DFT results

| formula | symmetry | system | theory | remark | highest zone-center phonon [cm-1] |
|---|---|---|---|---|---|
| AsNbZr | I4/mmm | ε_biax = +1.6% in the (001) plane, all other strains zero | HISS | without LO-TO splitting | 283 |
| AlCaPdSi2 | I-4m2 | - | SevenNet-l3i5 (machine-learned potential) | without LO-TO splitting | 414 |
| Ge5Sn | P3m1 | - | LDA | without LO-TO splitting | 281 |
| AlAs3In3P | R3m | - | MACE-MPA-0 (machine-learned potential) | without LO-TO splitting | 331 |
| scandium digermanide | Cmcm | - | PET-OMAD-S (machine-learned potential) | without LO-TO splitting | 271 |
| Ga3InN4 | R3m | +0.75% [1-100]/[11-20] shear strain | GGA-PBEsol | without LO-TO splitting | 710 |
| Ag6As2O6SSe | R3 | - | r²SCAN | without LO-TO splitting | 1043 |
| Cd3S2Se | Cmc21 | - | r²SCAN | without LO-TO splitting | 285 |
| CHfN3Zr3 | Pmm2 | - | PET-OMat-S (machine-learned potential) | without LO-TO splitting | 574 |
| B4Ga3P7 | I-4m2 | 6 GPa | HSE | without LO-TO splitting | 768 |
| Cu5In | C2/m | - | GGA-PBEsol | without LO-TO splitting | 237 |
| La2O2PSbZn2 | P4mm | - | GAM | without LO-TO splitting | 389 |